Simulation summary

bare buckled-dimer Si(100)-p(2×2) vs a-SiO2 (4.1 OH/nm²), initial uptake of SnCl4 with no inhibitor, precursor gas at 10 Pa
functional: transition-state theory on optB88-vdW//r²SCAN+rVV10 (no better than guessing on published processes)
remark: r2SCAN+rVV10 missed its lab check on sticking probabilities; first steps on ideal surfaces, not a film's selectivity; one patch of a glass that a learned potential made; the slab has a lower form; this approach missed its lab check on selectivity; uptake on SiO2 may be too low; uptake on bare Si may be too high
log10 of the uptake rate on bare Si over that on SiO2 (250 °C): 4.2
log10 of the uptake rate on bare Si over that on SiO2 (400 °C): 4.3
log10 of the uptake rate on bare Si over that on SiO2 (550 °C): 4.2